Simulation summary

Calculations on SiSe2 (space group P-3m1) (-2% uniaxial strain along [11-20]) with r²SCAN+D3(BJ) yield an E(ε) − E(0) of 4.680 meV atom⁻¹ and a σ_uniaxial (tensile > 0) of -3.541 GPa.
With SOGGA, we obtain for As1 Ga1 In4 Sb4 (space group Imm2, No. 44) ((001) biaxial strain, ε = -0.8%) (remark: doubtful) an E(ε) − E(0) of 0.858 meV atom⁻¹.
Calculations on Hf4 Se3 Te1 (space group C2, No. 5) ((010) biaxial strain, ε = -0.8%) with DFT-PBEsol yield an E(ε) − E(0) of 2.034 meV atom⁻¹ and an avg. in-plane stress (+ = tension) of -1.953 GPa.
Calculations on PbHg3SSe3 (space group P3m1) (-4.5% biaxial strain in the (0001) plane) with optB88-vdW yield an E(ε) − E(0) of 24.90 meV atom⁻¹ and an avg. in-plane stress (+ = tension) of -2.844 GPa.